DFT results

When rock-salt USb is calculated with rMS-RPBEl, the net spin moment is 1.3 μB per atom.
We ran r²SCAN on the (110) facet of sphalerite-type CdSe (8.6 Å slab) and found that its mean nearest-neighbour (NN) spacing is 2.605 Å, its height difference between the highest and lowest nuclei in the film is 6.934 Å and its shortest interatomic distance is 2.596 Å.